Simulation summary

When gaseous GaCl(OH) (name: chloro(hydroxo)gallium) is calculated with ωB97M-V//ωB97X-D3(BJ) (remark: not checked against measurements), the ionisation energy (vertical) is 9.09 eV, the adiabatic ionisation energy is 7.96 eV, the vertical electron affinity is 2.01 eV, the adiabatic EA is 2.72 eV and the anion vertical detachment energy is 3.37 eV.

When a C substitutional complexed with an As substitutional (CSi–AsSi) in c-Si (lowest-energy structure taken separately for each charge) is calculated with DD-r2SCAN (remark: the pair may not be bound), the (0/1-) charge transition level above the VBM is 0.87 eV, the pressure dependence of the (0/-1) level above E$_V$, d(E$_T$ − E$_V$)/dP is -4 meV/GPa and the d(E$_C$ − E$_T$)/dp, 0/-1 level is -13 meV/GPa.

We ran B2GP-PLYP-D3(BJ)//ωB97X-D3(BJ) on the gas-phase dissociative ionization e⁻ + Si(tBu)Cl2 → Si(tBu)Cl + Cl⁺ + 2 e⁻ (remark: not checked against measurements) and found that its thermochemical threshold at 0 K is 16.34 eV.

When gaseous Ni(CO)3(NH3) is calculated with PBE0-D3(BJ), the R(Ni-C), central atom-ligand is 1.779 Å, the R(Ni-N), central atom-ligand is 2.103 Å, the IAO partial charge of the central Ni atom is 0.63 e and the q$_{Bader}$(Ni), central atom is 0.50 e.